Simulation summary

We ran r²SCAN with HSE06 band edges on Co incorporated on the Ca sublattice (Co_{Ca}) in SrCaO2 in I4_1/amd, #141 and found that its 300 K emission peak width (FWHM) for capture of a CBM electron by the +1 charge state is 0.72 eV.

We ran r2SCAN on the (01-12) surface plane of ZnGeAsP in R3m, #160 (outermost layer AsP, subsurface Ge and, on the other side, outermost layer Zn, subsurface Ge) and found that its averaged surface energy E_surf is 0.85 J m⁻² and its mean surface stress (f_xx + f_yy)/2 (tension positive) is 0.5 N/m.

We ran r2SCAN on the (110) surface plane of sodalite-type Mg4P6N12S (outermost layer a half-occupied layer of P, subsurface 2 N, from the bulk band edges) and found that its electron affinity χ is 1.6 eV.

When the (01-12) surface of gray As in R-3m (ending in As over As) is calculated with r²SCAN+rVV10, the work function φ is 4.3 eV. In the lab, As (R-3m) shows a work function of 3.75 eV (polycrystal, not well substantiated, photoelectric).

When Nb7Te12 in C2/m is calculated with r²SCAN+rVV10, the net moment μ_net of the free-standing layer is 0.33 μB per formula unit, the layer thickness between outermost atomic planes is 10.65 Å, the monolayer strain on release from the crystal is 0.0 %, the bulk interlayer spacing is 13.99 Å and the distance of closest approach between atoms of different layers is 3.96 Å.

When a random alloy of Ta0.5Sc0.5B2 in P6/mmm is calculated with r2SCAN, the mixing energy per atom (ΔE_mix) is -148.9 meV atom⁻¹, the regular-solution coefficient of the mixing energy is -1.787 eV per shared site, the density is 7.94 g/cm3 and the excess volume relative to Vegard's law is -2.1 %.

We ran r²SCAN with HSE06 band edges on Al on Ti's site in Sr2Ti3O8 in C2/m (site 2a at 0 0 0) (remark: further charges may be stable) and found that its ZPL energy for electron capture by the 0 charge state is 3.39 eV, its reorganisation energy λ for electron capture by a centre of charge 0 is 1.55 eV, its avg. phonon energy (e⁻ capture at q = 0) is 63 meV, its lower limit on the Huang–Rhys factor for electron capture by a center of charge 0 is 24.5, its classical electron capture barrier for charge state 0 is 0.54 eV and its photoluminescence peak energy for radiative recombination of a conduction-band electron with the defect in charge state 0 is 1.83 eV.

We ran r2SCAN on the (101) surface of YPS in Pnma (ending in Y over Y and S, from the bulk band edges) and found that its electron affinity χ is 3.6 eV.

When the neutral Rh vacancy (V_{Rh}) in Y8Rh5C12 in C2/m, #12 (site 4i at 0.12 0 0.13, Rh-rich) is calculated with r2SCAN, the formation enthalpy is 1.2 eV.

We ran HSE06 on the (10-11) surface of BaGe7P12 in R-3 (ending in Ge over P, from the bulk band edges) and found that its electron affinity χ is 3.9 eV.

When a random alloy of GeSe0.5S1.5 in I-42d is calculated with r²SCAN+rVV10, the mixing energy per atom (ΔE_mix) is 4.6 meV atom⁻¹, the regular-solution coefficient of the mixing energy is 0.037 eV per shared site, the density is 3.65 g/cm3 and the excess volume relative to Vegard's law is 0.4 %.

We ran r²SCAN+rVV10 on Gd2C2BrCl in Cm, #8 and found that its layer thickness between outermost atomic planes is 6.57 Å, its monolayer strain on release from the crystal is 0.0 %, its bulk interlayer spacing is 9.60 Å and its distance of closest approach between atoms of different layers is 3.75 Å.

When Al on B's site next to a vacancy of B in h-BN in P63/mmc is calculated with PBE0 (remark: Al_B–v_B(0) has rearranged away from the named sites; v_B can rearrange into a lower defect), the complex binding energy (positive = bound) for (Al_{B}-V_{B})⁰ from Al_{B}⁰ + V_{B}⁰ is 2.74 eV.

When the (20-1) surface plane of K2PaF7 (potassium heptafluoroprotactinate(V)) in C2/c, #15 (outermost layer a half-occupied layer of F, subsurface F, from the bulk band edges) is calculated with r2SCAN, the electron affinity χ is 4.0 eV.

We ran HSE06 on the (010) surface of NaNd2OsO6 in P21/c (ending in O over O and Nd, from the bulk band edges) (remark: 4f levels left out) and found that its IP is 5.8 eV.

When the (001) surface plane of CaGe in Cmcm, #63 (outermost layer CaGe, subsurface CaGe) is calculated with r2SCAN, the surface relaxation Δz of the outer Ca atoms (relative to the slab center, outward positive) is 0.23 Å and the surface relaxation Δz of the outer Ge atoms (relative to the slab center, outward positive) is 0.12 Å.

We ran r²SCAN with HSE06 band edges on O vacancy in Ba4Ti3O10 in Fmm2 (site 8c at 0 0.07 0.52) (remark: further charges may be stable) and found that its (2+/+) CTL above the VBM is 3.28 eV and its (2+/+) CTL below the CBM is 0.56 eV.

When the (001) surface of Ca4(CN2)N2 in Pnma (ending in Ca over N) is calculated with r2SCAN, the theoretical E_g,surf is 0.17 eV.

When the (211) surface plane of cubic yttrium oxide fluoride in F-43m, #216 (outermost layer a half-occupied layer of YOF, subsurface YOF, from the bulk band edges) is calculated with HSE06, the electron affinity χ is -0.1 eV.

We ran r²SCAN with HSE06 band edges on N incorporated on the O sublattice (N_{O}) in columbite-type magnesium metavanadate (site 8d at 0.25 0.36 0.4) (remark: further charges may be stable) and found that its number of unpaired electrons in the +3 charge state is 0.00, its number of unpaired electrons in the +2 charge state is 1, its number of unpaired electrons in the +1 charge state is 0.00 and its number of unpaired electrons in the -1 charge state is 0.00.

We ran r2SCAN on the (100) surface of Ca2GeB2O7 in P-421m (ending in O over Ca) and found that its surface energy is 0.9 J m⁻².

When Ca3PN in Pm-3m is calculated with r2SCAN, the theoretical min. direct gap is 1.14 eV.

We ran r2SCAN on the (110) surface of Ba3Sc(CO3)F7 in Cmcm (ending in Ba over 3 F) and found that its surface relaxation Δz of the outer Ba atoms (relative to the slab center, outward positive) is -0.21 Å.

We ran HSE06 on a P self-interstitial (P_{i}) in Sr2ZnP2 in Cmc2_1, #36 and found that its (+/−) CTL above the VBM is 0.74 eV and its (+/−) CTL below the CBM is 0.81 eV.